{"formula": "silicon (100) surface (2×1) whose dimers each carry one hydrogen atom and one OH group, with all the groups on the same side of the row", "case": "N atom (in C8H25N4Zr; bonded to 2 C and Zr; one of 3 alike) of reacted Zr(NMe2)4 (turned into C8H25N4Zr (with H from the slab, on O)), coverage 0.85 per nm²", "xc": "PBEsol ΔSCF on r²SCAN+rVV10 geometries", "remark": "its lab check passed, but had no case like this; other products may be lower", "N 1s core-level binding energy (CLBE, from the surface's pre-adsorption vacuum level, aligned to one measured peak) [eV]": 402.51}
{"formula": "bare GaN(10-10)", "case": "surface N atom (bonded to 3 Ga, and to Hf of the adsorbate; 0.2 Å above the adsorbate-free surface's top heavy atom) beside the adsorbed product of the step Hf(NMe2)4 → Hf(NMe2)3* + NMe2*, coverage 1.01 per nm²", "xc": "PBEsol ΔSCF on r²SCAN+rVV10 geometries", "remark": "its lab check passed, but had no case like this; the product may have lower forms", "N 1s core-level binding energy (CLBE, from the surface's pre-adsorption vacuum level, aligned to one measured peak) [eV]": 402.21, "nitrogen 1s core-electron binding energy shift (ΔCEBE) from the same level in the substrate [eV]": 0.13}